First-principles data

Crystal; Space group; Theory; Reciprocal screening length [Å⁻¹]
rhombohedral Sb2TeSe2; R3m, rhombohedral; a fit to the RPA's screening (on r2SCAN's bands); 1.18
tetragonal ordered AgIn0.5Ga0.5Te2; I-4, tetragonal; a fit to the RPA's screening (on r2SCAN's bands); 1.15
BaZnOS; Cmcm; a fit to the RPA's screening (on r2SCAN's bands); 1.32
monoclinic NaY(PO4)F; C2/m, monoclinic; a fit to the RPA's screening (on r2SCAN's bands); 1.43